Computed values

crystal & system & functional & widest N–Ga–O angle [deg] \\
\hline
gaseous Ga(OH)(Me-amd)2 & name: bis(N,N'-dimethylacetamidinato)(hydroxo)gallium & ωB97X-D3(BJ) & 121 \\